| Formula | Symmetry | Case | Theory | Result |
|---|---|---|---|---|
| wurtzite GaN | P63mc | Ca on Ga's site next to interstitial Li, charge +1, spin 1/2, about Cs symmetry, nucleus: Ca with 5 N at 2.17 to 2.88 Å and 1 Li at 2.47 Å, part of the defect, 2.17 Å from the atom with the most spin | PBEsol on HSE06 geometries | eQV_zz/h for ⁴³Ca 0.54 MHz; atomic spin population (Voronoi partitioning) 0.036 electrons |
| α-Al$_2$O$_3$ | R$\bar{3}$c, No. 167 | Ca$_\text{Al}$–V$_\text{Al}$ pair, charge -3, spin 1/2, about C1 symmetry, nucleus: Ca with 6 O at 2.07 to 2.35 Å, part of the defect, 2.07 Å from the atom with the most spin | r2SCAN on HSE06 geometries | eQV_zz/h for ⁴³Ca -3.96 MHz; atomic spin population (Voronoi partitioning) 0.015 electrons |
| AlN | - | Ca$_\text{Al}$–Ti$_\text{Al}$ pair, charge +1, spin 1/2, about C1 symmetry, nucleus: Ca with 5 N at 2.16 to 2.84 Å, part of the defect, 2.21 Å from the atom with the most spin | HSE06 | eQV_zz/h for ⁴³Ca 3.25 MHz; η$_Q$ 0.84; atomic spin population (Voronoi partitioning) 0.048 electrons; atomic s spin population ρ$_s$ (PAW sphere) 0.005 electrons; integrated p spin density inside the atomic PAW sphere 0.014 electrons; d-orbital spin population in the atom's PAW sphere 0.032 electrons |